According to HSE06@PBE, the (100) surface plane of hafnium oxide [Pca2_1] (5.2 Å film) has a VBM depth below vacuum of 8.65 eV.
According to PW91, the (001) surface plane of delta′-dititanium nitride [I4_1/amd] (8.8 Å film) has a work function Φ of 3.16 eV.
At the revTPSS level, a neutral Al antisite on the Sc site (AlSc) in C15 ScAl2 [Fd-3m] (24-atom cell) shows an electronic density of states near the Fermi level (within about 0.4 eV) of 0.510 states/eV per atom.
At the rev-vdW-DF2 level, a sheet of Ge2SeTe [P21/m] (2 layers) shows a calculated electronic band gap of 0.82 eV.
At the DFT-PBEsol level, the (11-20) surface plane of CaPbTe2 [R-3m] (6.8 Å film) shows an average distance from each atom to its closest neighbor of 3.105 Å, a slab thickness between the outermost nuclei of 4.497 Å and a shortest interatomic distance d_min of 3.073 Å.
At the DFT-PBE level, the (0001) surface of beta-Ge3N4 [P63/m] (4.6 Å film) shows an electron affinity χ of 5.61 eV.
At the DFT-r2SCAN level, ordered Si0.5Ge0.5O2 [Cmmm] shows a bulk modulus B0 of 283 GPa.
According to DFT-PBEsol, the (010) surface plane of ordered In0.5Ga0.5Sb [Cm] (8.6 Å film) has an average distance from each atom to its closest neighbor of 2.786 Å, a slab thickness between the outermost nuclei of 6.374 Å and a shortest interatomic distance d_min of 2.685 Å.
According to DFT (LDA), the (11-20) surface plane of sudburyite (palladium antimonide) (8.1 Å film) has a work function Φ of 4.97 eV.
At the GW (G₀W₀@PBE) level, ordered Ba0.5Sr0.5TiO3 [Fm-3m] shows a calculated electronic band gap of 3.15 eV. In experiments on Ba0.5Sr0.5TiO3 (alloy, Pm-3m), the optical gap is 3.2 eV (film, spin-coated at 8000 rpm on Si(100), annealed 850 C, reflectance Tauc plot).
According to DFT (LDA), chromium sulfide bromide [Pmmn] (remark: doubtful: the gap is so narrow that the bands may be crossed or inverted) has a calculated electronic band gap of 0.12 eV. In the lab, it shows a band gap of 1.5 eV (FeOCl type, electronic gap, approximate).
According to DFT-PBEsol, the (100) surface plane of strontium hydride bromide [P4/nmm] (12.5 Å film) has a VBM depth below vacuum of 5.06 eV.
According to DFT-PBEsol, a Zn atom occupying a Fe lattice site (ZnFe) in FeCoNi [P3m1] (1 in 9) has a substitution energy E_sub of -0.27 eV.
At the DFT-PBEsol level, a (110) film of FePt (about 8 Å thick, with Ni for the outermost Fe) shows an electronic density of states near the Fermi level (within about 0.2 eV) of 0.874 states/eV per atom, a spin polarization near the Fermi level of -25.74 % and a maximum site-projected spin moment of 3.033 μB.
According to MACE-MPA-0 (machine-learned potential), neutral Li at an interstitial site (Li_i) in alpha-tin monoxide (under -0.75% of biaxial strain in the (001) plane, 32-atom cell, O-rich) (remark: doubtful: it includes the strain energy of another functional's geometry) has a formation energy of -0.07 eV.
At the WC level, the (001) surface plane of ordered Mg0.6Zn0.4O [Immm] (22.5 Å film) (remark: doubtful: it includes the strain energy of another functional's geometry) shows a specific surface energy of 2.14 J/m2.